With r²SCAN, we obtain for CoAl2Si2 in C2/m a shear modulus of 65.3 GPa, a Young's modulus of 169 GPa, a Poisson ratio of 0.29, a density of 4.03 g/cm³, a hydrostatic bulk modulus of 133 GPa and a universal anisotropy index of 0.72. With r²SCAN, we obtain for Ba8RhPd2Pt in Cmmm a unscreened plasma energy of free electrons of 1.80 eV, a least unscreened plasma energy over polarisations of 1.70 eV, a lowest plasmon of 5.78 eV, a plasmonic quality −ε1/ε2 at 633 nm of 0.37, a sunlight absorbed by an opaque piece of 53 % and a daylight through a 10 nm film of 50 %.